Computed values

r2SCAN ΔSCF on r2SCAN+rVV10 geometries predicts that a surface Zn atom (bonded to 3 O, and to 2 F of the adsorbate; 3.1 Å below the adsorbate-free surface's top heavy atom) beside reacted F2 (split into F (on Ga and Zn) and F (on Zn)) on clean amorphous InGaZnO4 surface (adsorption density 0.86 nm⁻²) (remark: its lab check passed, but had no case like this; one small patch, and a learned potential made the glass; its calibration, in a metal, may not carry over; other products may be lower) has a binding energy Eb of the zinc 2p3/2 level with respect to the vacuum level of the surface without adsorbates (calibrated to one measured line) of 1027.61 eV.